Simulation summary

- NaHgNiF6 [P-31c]: PBE+U cell parameter a 5.563 angstrom, c-axis lattice parameter 9.368 angstrom
- NiPdRu6Si4 [Pm]: DFT (PBE) cell parameter a 5.291 angstrom, b 4.010 angstrom, c-axis lattice parameter 7.445 angstrom, calculated density 9.291 g/cc, mean nearest-neighbour distance 2.440 angstrom, lattice angle β of the conventional cell 90.28 degrees
- BiSbS2I2 [Pmn2_1], +1% [100] uniaxial strain: PBE+D3(BJ) cell parameter a 4.142 angstrom, b 8.425 angstrom, c-axis lattice parameter 10.13 angstrom, calculated density 6.096 g/cc, mean nearest-neighbour distance 2.771 angstrom, shortest center-to-vertex distance in the Bi coordination polyhedron 2.643 angstrom
- InBNP [P3m1], pressure: 4 GPa: DFT (PBEsol) cell parameter a 3.305 angstrom, c-axis lattice parameter 5.638 angstrom, calculated density 5.313 g/cc, mean nearest-neighbour distance 1.803 angstrom, shortest center-to-vertex distance in the N coordination polyhedron 1.528 angstrom, longest N–neighbour distance in the first coordination sphere 1.528 angstrom